Calculated properties

bare Cu(111), reaction [C2H3O2]* + HfCp2Cl2 → Cl* + [C2H3O2]Hf(C5H5)2Cl* (HfCp2Cl2 = dichlorobis(cyclopentadienyl)hafnium) at a full inhibitor layer of acetic acid (bound by AcOH → C2H3O2* + ½ H2; 6.7 per nm²), 1.48 nm² cell; r²SCAN+rVV10 (remark: a surface atom is drawn up, over an unknown barrier; an unconfirmed saddle); Bader charge of the reacting Cu atom at the transition state 0.76 e; Bader charge of the reacting O atom at the transition state -1.27 e; Bader charge of the reacting Hf atom at the transition state 2.27 e; Bader charge of the reacting Cl atom at the transition state -0.68 e